## LiNbO3 (Pna21), +1.2% biaxial strain in the (001) plane
RPBE results
remark: doubtful: it includes the strain energy of another functional's geometry
energy difference ΔE with respect to the unstrained lattice: -4.914 meV atom⁻¹

## Ge3Si (P3m1), -2.4% uniaxial strain along [1-100]
PET-OMAD-S (machine-learned potential) results
energy difference ΔE with respect to the unstrained lattice: 4.516 meV atom⁻¹
uniaxial normal stress (compression negative): -2.741 GPa

## monoclinic SrZrCo4Ge4 (No. 12), (010) biaxial strain, ε_∥ = +2.25%, ε_⊥ = 0
SevenNet-l3i5 (machine-learned potential) results
energy difference ΔE with respect to the unstrained lattice: 13.09 meV atom⁻¹
mean in-plane stress σ_∥ (positive = tensile): 5.540 GPa

## hexagonal BaTiS3 (P63/mmc), -0.5% uniaxial strain along [1-100]
PBE results
energy difference ΔE with respect to the unstrained lattice: 0.154 meV atom⁻¹
uniaxial normal stress (compression negative): -0.326 GPa

## tetragonal Zr3HfO8 (No. 115), (001) biaxial strain, ε_∥ = +2.25%, ε_⊥ = 0
PBE results
energy difference ΔE with respect to the unstrained lattice: 19.52 meV atom⁻¹
mean in-plane stress σ_∥ (positive = tensile): 11.64 GPa

## Bi4AsTe4I (C2/m), +3% biaxial strain in the (100) plane
PBE+D3 results
energy difference ΔE with respect to the unstrained lattice: 11.02 meV atom⁻¹
mean in-plane stress σ_∥ (positive = tensile): 1.663 GPa

## θ-Al2O3 (C2/m), +3% biaxial strain in the (001) plane
PBE results
energy difference ΔE with respect to the unstrained lattice: 20.70 meV atom⁻¹
mean in-plane stress σ_∥ (positive = tensile): 11.15 GPa

## monoclinic CuAl7 (No. 12), (001) plane strained biaxially by -3.6%
r²SCAN results
remark: doubtful
energy difference ΔE with respect to the unstrained lattice: 24.02 meV atom⁻¹

## layered LiCoO2 (R-3m), +1% uniaxial strain along [0001]
vdW-DF-cx results
energy difference ΔE with respect to the unstrained lattice: 0.519 meV atom⁻¹
uniaxial normal stress (compression negative): 2.070 GPa

## rhombohedral Ga5PAs4 (No. 160), (0001) plane strained biaxially by +2%
CHGNet 0.3.0 (machine-learned potential) results
energy difference ΔE with respect to the unstrained lattice: 3.555 meV atom⁻¹
mean in-plane stress σ_∥ (positive = tensile): 1.024 GPa

## monoclinic GaAlSb2 (No. 8), under uniaxial strain of +1.6% in the [001] direction
PET-OMAD-S (machine-learned potential) results
energy difference ΔE with respect to the unstrained lattice: 1.403 meV atom⁻¹
uniaxial normal stress (compression negative): 0.989 GPa

## 3C-SiC (F-43m), +3% biaxial strain in the (111) plane
EDIP (force field) results
energy difference ΔE with respect to the unstrained lattice: 28.37 meV atom⁻¹
mean in-plane stress σ_∥ (positive = tensile): 14.07 GPa

## Pb2SnNb3O9 (P-3m1), -2% uniaxial strain along [11-20]
PET-OMAD-S (machine-learned potential) results
energy difference ΔE with respect to the unstrained lattice: 1.692 meV atom⁻¹
uniaxial normal stress (compression negative): -2.115 GPa

## monoclinic HfZr2Se6 (No. 12), under uniaxial strain of +1.6% in the [100] direction
SevenNet-l3i5+D3(BJ) (machine-learned potential) results
energy difference ΔE with respect to the unstrained lattice: 1.585 meV atom⁻¹
uniaxial normal stress (compression negative): 1.299 GPa

## monoclinic In2GaAl3P6 (No. 8), under uniaxial strain of +1% in the [010] direction
PBEsol results
energy difference ΔE with respect to the unstrained lattice: 0.725 meV atom⁻¹
uniaxial normal stress (compression negative): 1.080 GPa

## rhombohedral InGaZnO4 (No. 160), ε = +2% along [11-20], all other strain components zero
AM05 results
energy difference ΔE with respect to the unstrained lattice: 3.506 meV atom⁻¹
uniaxial normal stress (compression negative): 4.531 GPa